Computed values

LaFCl2 in R3m, at 4 GPa; HSE06+D3; hole effective mass (harmonic mean over directions): 0.866 m₀
C9H5F3MoO3 in P1, triclinic, at p = 4 GPa; r2SCAN+D3(BJ) (remark: doubtful); hole effective mass (harmonic mean over directions): 5.886 m₀
C2H8Cl2N4O2Zn in P-1; mBJ (remark: doubtful); hole effective mass (harmonic mean over directions): 7.620 m₀
chalcopyrite cadmium silicon phosphide, biaxially strained by +1.5% in the (001) plane; OFR2; hole effective mass (harmonic mean over directions): 0.278 m₀; E(ε) − E(0): 2.719 meV atom⁻¹; mean in-plane stress σ∥ (positive = tensile): 1.420 GPa [measured: unstrained CdSiP2 (chalcopyrite, I-42d): hole mass 0.7 m_e]